First-principles data

- F on N's site in a stack of monoclinic HfO2(010) between TiN(001) electrodes with 7.5 more O per nm², in the electrode's outer plane at interface 1, at a site bonded to 5 Ti, 9.4×10¹³ per cm²: DFT-PBEsol (remark: one site in one model; includes a wider rearrangement of the stack; not checked against measurements) formation energy with E_F at the electrode Fermi level, relative to F2 and N2 molecules -3.72 eV